## Fe₆AlGaSi₄ [I4/mmm], +3% [001] uniaxial strain
HSE results
atomic volume: 10.6 Å³/atom

## SrCa₃P₂ [R-3m]
rVV10 results
polycrystalline shear wave velocity: 2.244 km/s
Debye temperature derived from elastic moduli: 225.3 K

## CdHgSTe [R3m], under biaxial strain of -2.4% in the (10-10) plane
GGA-PBEsol results
lowest q = 0 optical phonon frequency ν_opt (minus sign if imaginary): 12.80 1/cm

## SrBi₂O₄ [C2/m], -1% [001] uniaxial strain
rVV10 results
atomic volume: 18.4 Å³/atom

## A15 Nb₃Sn [Pm-3n]
WC results
near-Fermi-level density of states (DOS, window half-width ≈ 0.2 eV): 1.528 states/eV per atom

## SrCuGe [P6₃/mmc], under biaxial strain of +0.8% in the (11-20) plane
r²SCAN results
relative change in the (11-20) interplanar spacing: -0.602 %

## Cs₂NaCdF₆ [Fm-3m]
SevenNet-0 (machine-learned potential) results
lowest q = 0 optical phonon frequency ν_opt (minus sign if imaginary): 14.44 1/cm

## MgCdAg2 [Fm-3m]
GGA-PBEsol results
EPC constant λ: 0.278
average distance an electron travels between collisions at 300 K: 21.61 nm

## TlInCd2F4Cl2 [I4mm], at 4 GPa
r²SCAN results
theoretical band gap Eg: 1.89 eV

## Pb₂TiNbO₆ [P4/mmm], under biaxial strain of +1% in the (001) plane
r²SCAN results
lowest q = 0 optical phonon frequency ν_opt (minus sign if imaginary): -53.71 1/cm

## NbCu2Al [P63/mmc]
HISS results
theoretical band gap Eg: 0.00 eV

## wurtzite ZnS, under biaxial strain of +1% in the (10-10) plane
vdW-DF2 results
E_strained − E_unstrained: 1.362 meV/atom
direction-averaged in-plane stress σip (positive for tension): 1.101 GPa